Simulation summary

| crystal | case | functional | remark | quadrupole coupling C_Q of ¹⁷O [MHz] |
|---|---|---|---|---|
| amorphous form of InGaZnO<sub>4</sub> | O atom (bonded to 1 In, 1 Ga and 1 Zn; 1.62 Å from the defect) at interstitial H (charge -1; as a hydroxyl; nearest metals In at 2.6 Å, Zn at 2.6 Å, Ga at 2.7 Å, In at 2.7 Å and In at 2.7 Å) | LAK on r2SCAN geometries | such values missed their lab check; a learned potential made the glass; metals trap two of the electrons, and in HSE06 such forms are almost never as stable as charge +1 | 4.03 |